DFT results

| Compound | System | Theory | Remark | Core-level Co 2p3/2 binding energy (from the Fermi level, calibrated to one measured line) [eV] |
|---|---|---|---|---|
| uncovered (0001) face of cobalt | surface Co atom (bonded to 9 Co, and to Si and Cl of the adsorbate; 0.2 Å above the adsorbate-free surface's top heavy atom) beside reacted Si(nPr)Cl3 (split into C3H7ClSi (on Co) and 2 × Cl (on Co)), adsorption density 1.19 nm⁻² | RPBE ΔSCF on r2SCAN+rVV10 geometries | its lab check passed, but had no case like this; its calibration, in a metal, may not carry over; other products may be lower; about the mean of a spin-split line | 778.13 |